Computed values

Crystal, Symmetry, System, Theory, Formation energy per atom [eV atom⁻¹], measured
CsF₅Pb₂, P-3m1, -, r2SCAN+rVV10, -2.62, -
ClO₆OsSr₄, P4/mmm, -, r2SCAN+rVV10, -2.41, -
Co₂FeTi, Pm-3m, -, DFT-r2SCAN, -0.31, -
cubic antiperovskite AsMg₃N, -, -, DFT-r2SCAN, -0.89, -
LuO₃Ti, R32, non-spin-polarized, DFT-r2SCAN, -3.37, -
alpha-As2Te3, C2/m, -, DFT-r2SCAN, 0.00, formation enthalpy = -9 kcal/mol (298 K)
NbZn, P4/nmm, -, DFT-r2SCAN, 0.10, -
GdNa₂O₄Tl, Fmmm, -, DFT-r2SCAN, -2.05, -
BBe₄MgN₂, R-3m, -, DFT-PBE, -0.55, -
AuBiTe₂, R-3m, -, r2SCAN+rVV10, -0.09, -
Br₁₁In₃Mg₂, R-3m, -, DFT-r2SCAN, -1.09, -
m-zirconium dioxide, -, -, DFT-r2SCAN, -3.74, formation enthalpy = -1100.6 kJ/mol (baddeleyite)